DFT results

1. VNb2N3 in Cm, on the lattice of TaNb2N3: revTPSS density of states within about 0.2 eV of the Fermi energy 0.141 states/eV per atom
2. Ag2IrNiCu2Al2 in P-4m2: vdW-DF3-opt1 density of states within about 0.2 eV of the Fermi energy 0.361 states/eV per atom
3. Hf3ZrSn2 in P-4m2: SCAN+rVV10 density of states within about 0.2 eV of the Fermi energy 0.624 states/eV per atom
4. TaCoCuAl in F-43m: mBEEF volume 13.0 A^3/atom
5. TiCuPt in P63/mmc, on the lattice of TiIrPt: HSE calculated energy gap 0.00 eV
6. LuGeTe3 in P-31m: SevenNet-0+D3(BJ) (machine-learned potential) formation energy -0.70 eV/atom
7. Ge7C3 in Imm2: PET-MAD-S 1.6 (machine-learned potential) Debye temperature (elastic) 456.4 K
8. copper(III) fluoride in P6322: WC (remark: without LO-TO splitting) top zone-centre optical mode 513 1/cm